First-principles data

| Crystal | Space group | System | Theory | Remark | Result |
|---|---|---|---|---|---|
| MgAu₂Ga | P4/mmm, no. 123 | - | PET-OMat-S (machine-learned potential) | - | E_f -0.38 eV atom⁻¹ |
| CrCdAlF₆ | P312, no. 149 | - | r2SCAN+rVV10 | doubtful: it relaxed to a cell whose proportions differ from the given one's by over 8% | net magnetic moment μ 0.33 Bohr magnetons per atom |
| Si₇C | Pm, no. 6 | with the lattice vectors of Ge₇C | MACE-MPA-0 (machine-learned potential) | - | lowest ω_opt(Γ) (< 0 if imaginary) 129.5 cm⁻¹ |
| Cu₆AuAl | P6̄m2, no. 187 | - | DFT-r2SCAN | - | resistivity ρ at 300 K 4.9 μΩ cm |